Calculated properties

PBEsol predicts that orthorhombic Y4CuAuZn2 (Pmm2) (on the lattice of Y4CdAuZn2) has a mean density of states in a window of roughly ±0.2 eV centred on E_F of 0.781 states/eV per atom. PBEsol predicts that tetragonal ordered MnIr2In0.5Al0.5 (P4/mmm) has a mean density of states in a window of roughly ±0.2 eV centred on E_F of 0.570 states/eV per atom, a spin polarization P close to the Fermi level of 90.88 %, a max. atomic spin moment m_s of 3.657 Bohr magnetons, an orbital moment of the most magnetic element of 0.100 Bohr magnetons, a G_VRH of 85.61 GPa and a VRH Young's modulus of 229.0 GPa. r2SCAN gives tetragonal Mn2AgSnS4 (I-42m) a mean density of states in a window of roughly ±0.2 eV centred on E_F of 0.567 states/eV per atom and a max. atomic spin moment m_s of 4.075 Bohr magnetons. WC gives tetragonal La5As4Bi (I4/mmm) (-1% uniaxial strain along [110]) a mean density of states in a window of roughly ±0.2 eV centred on E_F of 0.094 states/eV per atom.